Simulation summary

crystal & system & functional & remark & Ir 4f7/2 BE (vs. E$_F$, one-point calibration to experiment) [eV] & iridium 4f7/2 core-electron binding energy shift (ΔCEBE) from the same level in the substrate [eV] \\
\hline
bare (111)-oriented iridium surface & surface Ir atom (bonded to 9 Ir, and to Cl of the adsorbate; level with the adsorbate-free surface's top heavy atom; one of 4 alike) beside reacted MoOCl4 (split into Cl3MoO (on Ir) and Cl (on Ir)), coverage 0.98 per nm² & RPBE ΔSCF on r2SCAN+rVV10 geometries & its lab check passed, but had no case like this; other products may be lower & 60.48 & -0.33 \\